Crystal, Space group, Theory, Bulk modulus K [GPa]
tetragonal MnFeAs, P4/nmm, DFT-r2SCAN, 97
SnCuLa₂, "P2₁/m, #11", DFT-r2SCAN, 52
Be₅Te₃Se₂, "I4̄m2, #119", DFT-r2SCAN, 66
SrNbB₂O₆, "P1̄, #2", DFT-r2SCAN, 111